1. HgCdS2 in R-3m, No. 166: HSE06 calculated widest gap near the Fermi level 1.674 eV, calculated gap between filled and empty levels 1.674 eV
2. SiO2 in Ibam, Ir substituting for Si (site 1 of 2), 16.7% Ir: WC (remark: doubtful) calculated widest gap near the Fermi level 0.982 eV; vs measured: undoped SiO2 (α-quartz, P3121): band gap 8.9 eV
3. GeSiN2O in Pmm2, S substituting for N (next to 1 Ge and 2 Si), 1 in 16: r2SCAN calculated widest gap near the Fermi level 1.302 eV, calculated gap between filled and empty levels 1.302 eV
4. AlCr3Mn2S8 in R-3m, No. 166: HSE06 calculated widest gap near the Fermi level 1.900 eV, calculated gap between filled and empty levels 1.900 eV, largest spin moment on one atom 4.425 μB
5. Hg2Sb2O7 in Fd-3m, neutral O vacancy (2-fold site), 44-atom cell: r2SCAN+D3(BJ)-ATM calculated widest gap near the Fermi level 0.859 eV, calculated gap between filled and empty levels 0.859 eV
6. GaNi2AgF8 in Cmmm, No. 65, neutral F vacancy defect (Vac_F) (2-fold site), simulation box of 24 atoms: r2SCAN (remark: doubtful) calculated widest gap near the Fermi level 0.307 eV, calculated gap between filled and empty levels 0.303 eV
7. HgCd5Se6 in P31m, No. 157, Au on the Cd site (Au_Cd) (site 2 of 2), substituted fraction x = 1/15: HSE06 calculated widest gap near the Fermi level 0.765 eV, calculated gap between filled and empty levels 0.000 eV, largest spin moment on one atom 0.194 μB
8. Cd3PbS4 in Pm, No. 6, Br on the S site (Br_S) (next to 3 Cd), substituted fraction x = 1/16: SCAN+rVV10 calculated widest gap near the Fermi level 1.303 eV, calculated gap between filled and empty levels 0.000 eV
9. YTlSeTe in P-6m2, neutral Se vacancy, 32-atom cell: HSE06 calculated widest gap near the Fermi level 0.607 eV, calculated gap between filled and empty levels 0.583 eV
10. Ba2BiI in R-3m, La substituting for Ba, 1 in 14: HSE06 calculated widest gap near the Fermi level 1.273 eV, calculated gap between filled and empty levels 0.000 eV
11. ZnCaBaP2 in Cmc21, No. 36, Sr on the Ca site (Sr_Ca), substituted fraction x = 1/12: HSE06 calculated widest gap near the Fermi level 1.324 eV, calculated gap between filled and empty levels 1.324 eV
12. ZrV2MgO6 in R3, No. 146, Ti on the vanadium site (Ti_V) (site 1 of 2), substituted fraction x = 1/8: HISS (remark: doubtful) calculated widest gap near the Fermi level 2.500 eV